{"formula": "Hf₂S₇Se₃Zr₃", "case": "substitutional Ti on the Hf site (Ti_{Hf}) (next to 2 S and 4 Se) in a sheet, site fraction 1/4", "xc": "HSE06", "ΔE_sub [eV]": 0.90}
{"formula": "S₈Se₂Ta₂W₃", "sg": "P1", "case": "substitutional Sb on the Ta site (Sb_{Ta}) (site 2 of 2), site fraction 1/4", "xc": "rVV10", "ΔE_sub [eV]": 4.63}
{"formula": "L12 Au₃Cu", "case": "substitutional Cr on the Au site (Cr_{Au}), site fraction 1/24", "xc": "r²SCAN", "ΔE_sub [eV]": -0.11}
{"formula": "CN₂Ti₃", "sg": "P2₁/m", "case": "substitutional Cl on the C site (Cl_{C}), site fraction 1/4", "xc": "HSE06", "ΔE_sub [eV]": 2.55}
{"formula": "AgAs₃Ca₂Cu₄", "sg": "C222", "case": "substitutional Si on the As site (Si_{As}) (4-fold site), site fraction 1/9", "xc": "r²SCAN", "ΔE_sub [eV]": 0.53}
{"formula": "MoNi₅", "sg": "F4̄3m", "case": "substitutional Nb on the Mo site (Nb_{Mo}), site fraction 1/4", "xc": "r²SCAN", "ΔE_sub [eV]": -1.50}
{"formula": "CdGe₂O₅", "sg": "P1̄", "case": "substitutional Cu on the Cd site (Cu_{Cd}), site fraction 1/4", "xc": "r2SCAN+rVV10", "remark": "doubtful: it includes the strain energy of another functional's geometry", "ΔE_sub [eV]": 1.93}
{"formula": "HfSe3", "sg": "P21/m", "case": "Cd substituting for Se (site 2 of 3), 1 in 24", "xc": "r2SCAN+D3(BJ)-ATM", "ΔE_sub [eV]": 0.14}
{"formula": "C₆Ti₂V₃Zr", "sg": "C2/m", "case": "substitutional Mn on the Ti site (Mn_{Ti}), site fraction 1/4", "xc": "r2SCAN+rVV10", "remark": "doubtful: it includes the strain energy of another functional's geometry", "ΔE_sub [eV]": 2.84}
{"formula": "In₂O₇Si₂", "sg": "Fd3̄m", "case": "substitutional Se on the In site (Se_{In}), site fraction 1/8", "xc": "PET-OMat-S (machine-learned potential)", "ΔE_sub [eV]": 4.56}
{"formula": "PtS", "sg": "P4₂/m", "case": "substitutional Mo on the Pt site (Mo_{Pt}) (site 3 of 3), site fraction 1/16", "xc": "PBEsol", "ΔE_sub [eV]": 1.76}
{"formula": "Ir₂PdZr", "sg": "P4/mmm", "case": "substitutional Sc on the Zr site (Sc_{Zr}), site fraction 1/8", "xc": "HSE06", "ΔE_sub [eV]": 0.35}
{"formula": "C₄SiTaTi₆", "sg": "P6̄m2", "case": "substitutional Nb on the Ta site (Nb_{Ta}), site fraction 1/4", "xc": "MS-B86bl", "remark": "doubtful: it includes the strain energy of another functional's geometry", "ΔE_sub [eV]": -0.02}
{"formula": "GaAl3N3P", "sg": "Cm", "case": "Si substituting for Al (site 3 of 6), 1 in 12", "xc": "N12", "ΔE_sub [eV]": 1.76}
{"formula": "rock-salt YP", "sg": "Fm-3m", "case": "S substituting for P, 1 in 16", "xc": "PBEsol", "ΔE_sub [eV]": -1.64}
{"formula": "Pd₃Pt₅", "sg": "R3̄m", "case": "substitutional Au on the Pd site (Au_{Pd}), site fraction 1/12", "xc": "PBEsol", "ΔE_sub [eV]": 0.21}